DFT results

Q: What does r2SCAN give for Pt7Ge2Si2 [P3m1, No. 156] (in the Ir7Ge2Si2 lattice)?
A: The mean nearest-neighbour (NN) spacing is 2.461 Å and the average first-shell bond length around the Pt site is 2.759 Å.

Q: What does HSE06 give for Ba4Au2BiP [Pmmm, No. 47] (applied [001]–[010] shear of +2.25%)?
A: The mean nearest-neighbour (NN) spacing is 3.444 Å, the minimum first-shell distance around Au is 3.408 Å and the largest Au–ligand distance in the first coordination shell is 4.075 Å.

Task: estimate the r2SCAN+D3(BJ) result for W2V2S5Te3 [P3m1, No. 156] (in the W2Mo2S5Te3 lattice).
Answer: mean nearest-neighbour (NN) spacing 2.463 Å and ⟨dNN⟩ (V site, 6-fold coordination) 2.510 Å

Q: What does r2SCAN give for Ba3Sr3Zn2CdGa3 [Imm2] (on the lattice of Ba3Sr3Zn2CdSn3)?
A: The mean nearest-neighbour (NN) spacing is 3.534 Å and the ⟨dNN⟩ (Ga site, 8-fold coordination) is 3.557 Å.

Q: What does PBEsol give for Ti2PtAl3 [P63/mmc] (+3% biaxial strain in the (0001) plane, other dimensions held)?
A: The mean nearest-neighbour (NN) spacing is 2.658 Å, the minimum first-shell distance around Pt is 2.552 Å and the largest Pt–ligand distance in the first coordination shell is 2.552 Å.

Q: What does r2SCAN give for La3Pd4Ga4 [Immm, No. 71] (in the La3Pd4Si4 lattice)?
A: The mean nearest-neighbour (NN) spacing is 2.658 Å and the average first-shell bond length around the Ga site is 2.468 Å.

Task: estimate the r2SCAN result for W3Pd2 [I4/mmm, No. 139] (in the Nb3Pd2 lattice).
Answer: mean nearest-neighbour (NN) spacing 2.791 Å and ⟨dNN⟩ (W site, 12-fold coordination) 2.872 Å

Task: estimate the HSE06+D3 result for C4H9NO2Se [P-1, No. 2] (in the C4H9NO2S lattice).
Answer: mean nearest-neighbour (NN) spacing 1.152 Å and average first-shell bond length around the Se site 1.466 Å

Task: estimate the r2SCAN result for La8As4Sb3P [I4/mmm, No. 139] (under uniaxial strain of +4.5% in the [001] direction, other dimensions fixed).
Answer: mean nearest-neighbour (NN) spacing 3.137 Å, minimum first-shell distance around P 3.066 Å and largest P–ligand distance in the first coordination shell 3.244 Å

Q: What does HSE06 give for Ca4Mg4Si3Ge [I4mm, No. 107] ((001) biaxial strain, ε∥ = +1.5%, ε⊥ = 0)?
A: The mean nearest-neighbour (NN) spacing is 2.893 Å, the minimum first-shell distance around Mg is 2.781 Å and the largest Mg–ligand distance in the first coordination shell is 3.371 Å.

Q: What does PBEsol give for ErAuAg4 [F-43m, No. 216] (remark: not the ground state)?
A: The mean nearest-neighbour (NN) spacing is 2.862 Å, the cell length a is 7.668 Å and the ⟨dNN⟩ (Ag site, 6-fold coordination) is 2.711 Å.

Task: estimate the r2SCAN result for HgCuO [P21/m] (on the lattice of InCuO).
Answer: mean nearest-neighbour (NN) spacing 2.051 Å and average first-shell bond length around the Hg site 2.738 Å

Q: What does r2SCAN give for MoGa2 [P6222] (+1.5% biaxial strain in the (0001) plane, other dimensions held)?
A: The mean nearest-neighbour (NN) spacing is 2.678 Å, the minimum first-shell distance around Ga is 2.653 Å and the largest Ga–ligand distance in the first coordination shell is 3.184 Å.

Task: estimate the r2SCAN result for MgSc3Pt2 [P4/mmm, No. 123] (in the MgSc3Ni2 lattice).
Answer: mean nearest-neighbour (NN) spacing 2.827 Å and ⟨dNN⟩ (Pt site, 8-fold coordination) 2.789 Å

Task: estimate the HSE06 result for Be2Zn3S5 [R3m, No. 160] (under uniaxial strain of +2.4% in the [0001] direction, other dimensions fixed).
Answer: mean nearest-neighbour (NN) spacing 2.228 Å, minimum first-shell distance around Be 2.114 Å and largest Be–ligand distance in the first coordination shell 2.225 Å

Task: estimate the r2SCAN result for Ba4O2TeSe [Amm2] (on the lattice of Sr4O2TeSe).
Answer: mean nearest-neighbour (NN) spacing 2.652 Å and ⟨dNN⟩ (Ba site, 2-fold coordination) 2.460 Å